Simulation summary

Zr2Co2Sn [P4/mbm] | MGGAC | calculated band gap: 0.00 eV
Zr2NbIn, (110)-oriented slab, about 12 Å thick, with Al for the outermost In | HSE06 | calculated band gap: 0.00 eV
Mg3ZnAg2F10 [Cm] | N12-SX | calculated band gap: 3.83 eV
Y2Ge5 [Pmmn], (100) surface plane, 3.9 Å film | r2SCAN | calculated band gap: 0.00 eV
vacancy-ordered double perovskite rubidium hafnium chloride, (111) surface plane, 5.8 Å film | r2SCAN | calculated band gap: 4.77 eV
PdAu5InSb [Amm2] | HSE06 | calculated band gap: 0.00 eV
TaNb2Mo3 [P4/mmm], (110) surface plane, 4.5 Å film | PBEsol | calculated band gap: 0.00 eV
HfZrPtSe6 [Cm] | r2SCAN+rVV10 | calculated band gap: 0.85 eV
MnPdTe4, (010) film, about 8 Å thick ({11-20} on the underlying hexagonal axes), with Fe for the outermost Mn | HSE12s | calculated band gap: 0.00 eV
Pd8Sn [I4/mmm], (110) surface plane, 5.9 Å film | HSE06 | calculated band gap: 0.00 eV
HfSc3Ge4Sb4 [I4mm] | r2SCAN | calculated band gap: 0.00 eV
TiPdIn [P-62m] | BEEF-vdW | calculated band gap: 0.00 eV
CuCdAlTe3 [Cm], (010) surface, 6.5 Å film | HISS | calculated band gap: 1.85 eV
K2CdSbH [P21/m] | rMS-RPBEl | calculated band gap: 1.01 eV
Cd2HgTe3 [Cc], (010) surface plane, 13.8 Å film | PBEsol | calculated band gap: 0.86 eV
Mg3Ag3Zn2 [Immm], (100) surface plane, 8.3 Å film | HSEsol | calculated band gap: 0.00 eV